Simulation summary

## Li<sub>2</sub>CaSiO<sub>4</sub> (lithium calcium orthosilicate) in #152
MACE-MPA-0 (machine-learned potential) results
elastic constant C<sub>44</sub>: 61.42 GPa
polycrystalline Poisson's ratio ν (Hill average): 0.231
polycrystalline P-wave velocity: 7.493 km s⁻¹
polycrystalline transverse sound velocity: 4.435 km s⁻¹
elastic Debye temperature θ<sub>D</sub>: 654.7 K

## Al<sub>8</sub>Cu<sub>3</sub>Rh in #5
r²SCAN results
average DOS within approximately ±0.4 eV of the Fermi level: 0.337 states/eV per atom

## ordered Sn<sub>0.875</sub>Si<sub>0.125</sub> in #156, -1.5% (0001) biaxial strain
LDA results
strain energy: 5.287 meV per atom
⟨σ<sub>∥</sub>⟩ (tension positive): -1.866 GPa

## FeInO<sub>3</sub> in #194
LDA results
magnetic moment: 0.50 Bohr magnetons per atom

## Bi<sub>4</sub>Mn<sub>2</sub>CaSr in #99
LDA results
remark: not the ground state
E<sub>form</sub>: -0.16 eV atom⁻¹

## ordered Ba0.5Ca0.5TiO3 in I-42m
MACE-MPA-0 (machine-learned potential) results
min. optical phonon freq. at Γ (imag. as negative): -147.8 cm-1

## Ca<sub>4</sub>As<sub>2</sub>Se in #187
MACE-MPA-0 (machine-learned potential) results
min. optical phonon freq. at Γ (imag. as negative): 59.06 cm-1

## K2Mn4O9 in P42/m
r²SCAN results
largest local magnetic moment (spin contribution): 2.730 Bohr magnetons

## InScO<sub>3</sub> in #194, -1.5% (10-10) biaxial strain
GGA-PBEsol results
strain energy: 4.341 meV per atom
⟨σ<sub>∥</sub>⟩ (tension positive): -3.460 GPa

## Cr<sub>2</sub>YRbO<sub>6</sub> in #123, magnetic ordering: ferromagnetic
LDA results
magnetic moment: 0.40 Bohr magnetons per atom

## GaIn<sub>3</sub>TeSe<sub>3</sub> in #156, ε_[11-20] = -1%, uniaxial
PBE+D3(BJ) results
computed band-gap energy: 0.33 eV

## RuZr<sub>2</sub>Sr<sub>3</sub>O<sub>9</sub> in #123
r²SCAN+rVV10 results
average DOS within approximately ±0.4 eV of the Fermi level: 0.137 states/eV per atom
spin polarisation in the vicinity of the Fermi level: -77.73 %
largest local magnetic moment (spin contribution): 1.592 Bohr magnetons

## ZnCd<sub>2</sub>MgTe<sub>4</sub> in #82
HSE06@PBE results
computed band-gap energy: 1.81 eV

## ZnCd<sub>2</sub>I<sub>6</sub> in #164
PBE+D3(BJ) results
volume: 34.2 A^3/atom

## VZr<sub>2</sub>N<sub>3</sub> in #12
GGA-PBE results
volume: 11.4 A^3/atom

## Sn<sub>8</sub>AuPd in #21, under 4 GPa pressure
GGA-PBEsol results
remark: doubtful
density of states at the Fermi level: 0.443 states/eV per atom

## CuRu in #156
GGA-PBEsol results
E<sub>form</sub>: 0.25 eV atom⁻¹

## Sn<sub>2</sub>LaKO<sub>6</sub> in #225
MACE-MPA-0+D3(BJ) (machine-learned potential) results
volume: 13.4 A^3/atom

## ordered Sn<sub>0.25</sub>Si<sub>0.75</sub> in #156, ε_[1-100] = +1.2%, uniaxial
r²SCAN results
min. optical phonon freq. at Γ (imag. as negative): 72.99 cm-1

## SnGaCuAg<sub>5</sub> in #25
revPBE+D3(BJ) results
average DOS within approximately ±0.2 eV of the Fermi level: 0.267 states/eV per atom

## NiCoV<sub>2</sub>Si<sub>8</sub> in #160, +2% (0001) biaxial strain
GGA-PBE results
volume: 14.5 A^3/atom

## GeSiO4 in Cm, Cm order with 50% unlike pairs
GGA-PBE results
E<sub>form</sub>: -2.11 eV atom⁻¹

## V<sub>3</sub>TaO<sub>8</sub> in #65
SevenNet-l3i5 (machine-learned potential) results
bulk elastic modulus: 207 GPa

## ScInAlN3 in Imm2, -1% uniaxial strain along [001]
GGA-PBEsol results
a-axis lattice constant: 3.103 Å
lattice parameter b: 4.489 Å
lattice parameter c: 9.209 Å
calculated density: 5.924 g/cm³
average distance from each atom to its closest neighbor: 2.119 Å
shortest center-to-vertex distance in the Sc coordination polyhedron: 2.135 Å